First-principles data

* Ga2Al2PAs3 (Cm), -1% uniaxial strain along [100]: PBE average electron effective mass 0.10 m_0